## ZrVSb (zirconium vanadium antimonide) (space group I4/mmm)
AM05 results
remark: doubtful: it includes the strain energy of another functional's geometry
formation energy: -0.49 eV per atom

## SrMgAsI (space group R-3m)
rVV10 results
volume: 32.3 Å³ per atom

## As1 Ba1 O6 Pd1 (space group P312)
SevenNet-0 (machine-learned potential) results
bulk modulus: 89 GPa

## C2 Ge1 Si1 (space group P-4m2)
r2SCAN results
volume: 11.1 Å³ per atom

## At3 Ca1 Rb1 (space group P63/mmc), on the lattice of CsCaAt3
PBEsol results
mean electronic relative permittivity: 3.990
long-wavelength refractive index (mean over directions): 1.998
birefringence (extraordinary less ordinary index): -0.015

## CaC2-type SrC2, -3% biaxial strain in the (001) plane
PBEsol results
theoretical smallest direct gap: 2.042 eV

## Br2 Cs1 F1 Sn1 (space group P21/m)
HSE06 results
theoretical band gap: 3.61 eV

## TiPd2O6 (titanium palladium oxide) (space group P-31m), on the lattice of ZrPd2O6
r2SCAN+rVV10 results
theoretical smallest direct gap: 1.035 eV